DFT results

formula	case	method	remark	¹⁷O quadrupole coupling constant (C_Q) [MHz]
a-InGaZnO4 model prepared by cooling at 270 K/ps	O atom (bonded to 2 In and 1 Ga at 1.81 to 2.18 Å), defect-free, quenched sample 8	r2SCAN with semicore states	such values missed their lab check; a learned potential made the glass	4.92